* Pd7P3 (R-3): PBEsol phonon energy at 50% accumulation of the 77 K electrical resistivity 7.4 meV